Calculated properties

DFT-r2SCAN run on GeSi4C4Sn [I-4], +0.75% uniaxial strain along [001] finished: computed minimum direct band gap = 1.412 eV